Simulation summary

LAK on r²SCAN geometries run on In2O3 with an amorphous structure, 108 O atoms, melt-quench model no. 2, without defects (remark: such values missed their lab check; a learned potential made the glass) finished: mean absolute ¹⁷O quadrupolar coupling constant C_Q over all sites = 3.07 MHz, average magnitude of C_Q(¹⁷O) for the 45 O atoms bonded to 3 metals = 4.38 MHz, average magnitude of C_Q(¹⁷O) for the 62 O atoms bonded to 4 metals = 2.14 MHz
r²SCAN with semicore states run on amorphous indium-zinc oxide (1:1 In:Zn), 90 O atoms, melt-quench model no. 3, without defects (remark: such values missed their lab check; a learned potential made the glass) finished: mean absolute ¹⁷O quadrupolar coupling constant C_Q over all sites = 2.50 MHz, average magnitude of C_Q(¹⁷O) for the 8 O atoms bonded to 3 metals = 3.48 MHz, average magnitude of C_Q(¹⁷O) for the 79 O atoms bonded to 4 metals = 2.37 MHz, average magnitude of C_Q(¹⁷O) for the 3 O atoms bonded to 5 metals = 3.18 MHz
HSE06 on r²SCAN geometries run on amorphous InGaZnO4 (cooled at 270 K/ps), 96 O atoms, defect-free, quenched sample 6 (remark: such values missed their lab check; a learned potential made the glass) finished: mean absolute ¹⁷O quadrupolar coupling constant C_Q over all sites = 3.95 MHz, average magnitude of C_Q(¹⁷O) for the 48 O atoms bonded to 3 metals = 4.96 MHz, average magnitude of C_Q(¹⁷O) for the 47 O atoms bonded to 4 metals = 2.90 MHz
r²SCAN run on amorphous In-Ga-Zn-O (In:Ga:Zn = 1:3:2), 96 O atoms, melt-quench model no. 3, without defects (remark: such values missed their lab check; a learned potential made the glass) finished: mean absolute ¹⁷O quadrupolar coupling constant C_Q over all sites = 3.90 MHz, average magnitude of C_Q(¹⁷O) for the 58 O atoms bonded to 3 metals = 4.73 MHz, average magnitude of C_Q(¹⁷O) for the 36 O atoms bonded to 4 metals = 2.60 MHz